Computed values

According to PBEsol on HSE06 geometries, a Zr–Sn defect pair (Zr_Hf–Sn_Hf) in monoclinic HfO2 (charge -1, spin 1/2, about C1 symmetry, nucleus: Hf with 7 O at 2.06 to 2.23 Å, 4.0 Å from the atom with the most spin) (remark: this charge is never the stable one) has a site spin magnetisation (Voronoi-cell integration) of 0.009 electrons.

At the hybrid DFT (HSE06) level, a Cr–Sn defect pair (Cr_i–Sn_Si) in diamond cubic Si (charge +1, spin 5/2, about C2v symmetry, nucleus: Sn with 4 Si at 2.52 to 2.61 Å and 1 Cr at 2.84 Å, part of the defect, 2.84 Å from the atom with the most spin) shows a site spin magnetisation (Voronoi-cell integration) of 0.048 electrons, a local s-channel spin population (PAW-sphere projection) of -0.002 electrons, a local p-channel spin population (PAW-sphere projection) of 0.013 electrons, a d contribution to the site's PAW-sphere spin magnetisation of 0.006 electrons and a f-projected spin magnetization within the atom's PAW sphere of 0.001 electrons.

At the PBEsol on HSE06 geometries level, a Zn–Ga defect pair (Zn_Sn–Ga_Sn) in tetragonal rutile SnO2 (charge -2, spin 1/2, about Cs symmetry, nucleus: Sn with 6 O at 1.99 to 2.11 Å, 3.71 Å from the atom with the most spin) shows a site spin magnetisation (Voronoi-cell integration) of -0.001 electrons.

At the hybrid DFT (HSE06) level, a S–O defect pair (S_C–O_C) in 4H-SiC (4H polytype, charge +1, spin 1/2, on the hexagonal site of C and the hexagonal site of C, about C1 symmetry, nucleus: Si with 1 O at 1.81 Å and 3 C at 1.84 to 1.87 Å, with the most spin) (remark: probably depends on the cell's size; sensitive to the k-mesh) shows a site spin magnetisation (Voronoi-cell integration) of 0.107 electrons, a local s-channel spin population (PAW-sphere projection) of 0.003 electrons, a local p-channel spin population (PAW-sphere projection) of 0.034 electrons and a d contribution to the site's PAW-sphere spin magnetisation of 0.008 electrons.

According to hybrid DFT (HSE06), a S–Al defect pair (S_Ge–Al_Ge) in Ge-I (at the measured lattice, charge 0, spin 1/2, about C3v symmetry, nucleus: Ge with 4 Ge at 2.45 Å, 6.1 Å from the atom with the most spin, mean of 6 alike) (remark: the cell is far too small for this state; sensitive to the k-mesh) has a site spin magnetisation (Voronoi-cell integration) of 0.013 electrons, a local s-channel spin population (PAW-sphere projection) of 0.004 electrons and a local p-channel spin population (PAW-sphere projection) of 0.003 electrons.

According to PBEsol on HSE06 geometries, a Hf–F defect pair (Hf_Ge–F_O) in alpha-quartz GeO2 [No. 152] (charge 0, spin 1/2, about C1 symmetry, nucleus: Hf with 3 O at 1.90 to 1.93 Å and 1 F at 1.97 Å, part of the defect, 3.17 Å from the atom with the most spin) (remark: this charge is never the stable one) has a site spin magnetisation (Voronoi-cell integration) of 0.047 electrons.

At the r²SCAN on HSE06 geometries level, Ta on Hf's site next to a vacancy of O in HfZrO4 [Pc] (polar orthorhombic phase, Hf and Zr in alternate (001) planes, charge 0, spin 1/2, on the O site with 2 Hf and 2 Zr at a mean 2.19 Å, about C1 symmetry, nucleus: Zr with 6 O at 2.07 to 2.21 Å, 3.32 Å from the atom with the most spin) shows a site spin magnetisation (Voronoi-cell integration) of 0.048 electrons.

At the hybrid DFT (HSE06) level, a Cr-for-La substitution (Cr_La) in hexagonal La2O3 [No. 164] (charge 0, spin 3/2, about Cs symmetry, nucleus: Cr with 4 O at 1.86 to 1.94 Å, part of the defect and with the most spin) shows a site spin magnetisation (Voronoi-cell integration) of 2.792 electrons, a local s-channel spin population (PAW-sphere projection) of 0.023 electrons, a local p-channel spin population (PAW-sphere projection) of 0.025 electrons and a d contribution to the site's PAW-sphere spin magnetisation of 2.725 electrons.

At the PBEsol on HSE06 geometries level, a H–Si defect pair (H_i–Si_Hf) in hafnon (HfSiO4) (charge +2, spin 1/2, about C1 symmetry, nucleus: Si with 5 O at 1.68 to 1.92 Å and 1 Si at 2.51 Å, part of the defect, 3.18 Å from the atom with the most spin) shows a site spin magnetisation (Voronoi-cell integration) of -0.001 electrons.

At the r²SCAN on HSE06 geometries level, a Sc–Al defect pair (Sc_Zr–Al_Zr) in monoclinic ZrO2 (charge -1, spin 1/2, about C1 symmetry, nucleus: Sc with 7 O at 2.06 to 2.37 Å, part of the defect, 2.37 Å from the atom with the most spin) (remark: this charge is never the stable one) shows a site spin magnetisation (Voronoi-cell integration) of -0.009 electrons.

According to r²SCAN on HSE06 geometries, Ca on Al's site next to Si on Al's site in alpha-Al2O3 [R-3c] (charge +2, spin 1, about C1 symmetry, nucleus: Si with 6 O at 1.80 to 1.84 Å, part of the defect, 5.28 Å from the atom with the most spin) has a site spin magnetisation (Voronoi-cell integration) of 0.000 electrons.

According to hybrid DFT (HSE06), a Ge–Be defect pair (Ge_Al–Be_Al) in wurtzite AlN [No. 186] (charge +1, spin 1/2, about C1 symmetry, nucleus: Ge with 4 N at 1.87 to 1.88 Å, part of the defect, 3.75 Å from the atom with the most spin) has a site spin magnetisation (Voronoi-cell integration) of 0.000 electrons.

According to hybrid DFT (HSE06), an Ag-for-In substitution (Ag_In) in bixbyite In2O3 (charge +1, spin 1/2, on the In site with 6 O at a mean 2.18 Å, about Ci symmetry, nucleus: In with 6 O at 2.12 to 2.26 Å, 3.37 Å from the atom with the most spin, mean of 2 alike) has a site spin magnetisation (Voronoi-cell integration) of -0.002 electrons, a local s-channel spin population (PAW-sphere projection) of -0.002 electrons and a local p-channel spin population (PAW-sphere projection) of -0.002 electrons.

At the r²SCAN on HSE06 geometries level, a Si–N defect pair (Si_Ga–N_As) in cubic GaAs (charge 0, spin 1/2, about Cs symmetry, nucleus: Si with 1 N at 1.83 Å and 3 As at 2.45 to 2.46 Å, part of the defect and with the most spin) (remark: this charge is never the stable one; probably depends on the cell's size) shows a site spin magnetisation (Voronoi-cell integration) of 0.098 electrons.

At the r²SCAN on HSE06 geometries level, Tc incorporated on the Ga sublattice in zinc-blende GaP (charge -1, spin 1/2, about C3v symmetry, nucleus: Ga with 4 P at 2.34 to 2.37 Å, 3.93 Å from the atom with the most spin, mean of 3 alike) shows a site spin magnetisation (Voronoi-cell integration) of 0.035 electrons.

According to hybrid DFT (HSE06), a Li-for-Ga substitution (Li_Ga) in beta-Ga2O3 [No. 12] (charge +1, spin 3/2, on the Ga site with 4 O at a mean 1.84 Å, about Cs symmetry, nucleus: Ga with 6 O at 1.93 to 2.06 Å, 4.39 Å from the atom with the most spin, mean of 2 alike) (remark: the ground state is unsure) has a site spin magnetisation (Voronoi-cell integration) of -0.006 electrons, a local s-channel spin population (PAW-sphere projection) of -0.003 electrons and a local p-channel spin population (PAW-sphere projection) of -0.006 electrons.

According to DD-PBE0 on HSE06 geometries, a Na–Mg defect pair (Na_i–Mg_Si) in quartz (SiO2) [No. 154] (charge 0, spin 1/2, about C1 symmetry, nucleus: Si with 4 O at 1.60 to 1.62 Å, 3.47 Å from the atom with the most spin) has a site spin magnetisation (Voronoi-cell integration) of 0.001 electrons.

According to PBEsol on HSE06 geometries, an O–N defect pair (O_P–N_P) in zinc-blende InP [No. 216] (charge 0, spin 1/2, about Cs symmetry, nucleus: P with 4 In at 2.55 to 2.63 Å, 2.63 Å from the atom with the most spin, mean of 2 alike) has a site spin magnetisation (Voronoi-cell integration) of 0.063 electrons.

At the PBEsol on HSE06 geometries level, an Y-for-Zr substitution (Y_Zr) in zircon-type ZrSiO4 (charge 0, spin 1/2, about C1 symmetry, nucleus: Y with 8 O at 2.22 to 2.39 Å, part of the defect, 4.83 Å from the atom with the most spin) (remark: the defect's images may have set the spin's place) shows a site spin magnetisation (Voronoi-cell integration) of 0.002 electrons.

According to hybrid DFT (HSE06), Ca on Ga's site next to Sc on Ga's site in wurtzite GaN [P63mc] (charge +1, spin 1, about Cs symmetry, nucleus: Ga with 4 N at 1.93 to 1.95 Å, 4.66 Å from the atom with the most spin, mean of 2 alike) has a site spin magnetisation (Voronoi-cell integration) of 0.004 electrons, a local p-channel spin population (PAW-sphere projection) of 0.004 electrons and a d contribution to the site's PAW-sphere spin magnetisation of 0.002 electrons.

According to hybrid DFT (HSE06), a Re-for-Si substitution (Re_Si) in β-Si3N4 (charge 0, spin 1/2, about Cs symmetry, nucleus: Re with 5 N at 1.89 to 2.58 Å, part of the defect and with the most spin) has a site spin magnetisation (Voronoi-cell integration) of 0.710 electrons, a local s-channel spin population (PAW-sphere projection) of 0.007 electrons, a local p-channel spin population (PAW-sphere projection) of 0.004 electrons and a d contribution to the site's PAW-sphere spin magnetisation of 0.712 electrons.

According to r²SCAN on HSE06 geometries, a S–Al defect pair (S_C–Al_C) in C [No. 227] (charge 0, spin 1/2, about Cs symmetry, nucleus: C with 4 C at 1.51 to 1.55 Å, 3.92 Å from the atom with the most spin, mean of 2 alike) has a site spin magnetisation (Voronoi-cell integration) of 0.021 electrons.

According to hybrid DFT (HSE06), an Au-for-Ti substitution (Au_Ti) in tetragonal SrTiO3 [No. 140] (charge -2, spin 1/2, about C1 symmetry, nucleus: Ti with 6 O at 1.82 to 2.07 Å, 3.9 Å from the atom with the most spin) (remark: this charge is never the stable one; some of the distortion may be the host's own) has a site spin magnetisation (Voronoi-cell integration) of 0.028 electrons, a local s-channel spin population (PAW-sphere projection) of 0.002 electrons, a local p-channel spin population (PAW-sphere projection) of 0.003 electrons and a d contribution to the site's PAW-sphere spin magnetisation of 0.030 electrons.